Computed values

Calculations on orthorhombic Cd2Hg2S2SeTe [Amm2, #38] with DFT (PBEsol) yield an energy of mixing from Cd4S2SeTe and Hg4S2SeTe in the Amm2 structure of 3.287 meV/atom.